r2SCAN+rVV10 gives AgTe5 [Cm] a volume of 34 Å³ per atom.
r2SCAN predicts that MoNbTa2 [Fm-3m] has a volume of 17 Å³ per atom.
r2SCAN gives Zn8Pt2Rh [Immm] a volume of 14 Å³ per atom.
r2SCAN+U gives MnZrB2O6 [R-3] a volume of 10 Å³ per atom.
r2SCAN predicts that PtCr4W [F-43m] has a volume of 13 Å³ per atom.
r2SCAN gives Nd4Ge3S12 [R3c] a volume of 23 Å³ per atom.
r2SCAN+U+rVV10 gives ZrFe2I8 [C2/m] a volume of 39 Å³ per atom.
r2SCAN+U+rVV10 predicts that MnSrNaBr5 [C2/c] has a volume of 34 Å³ per atom.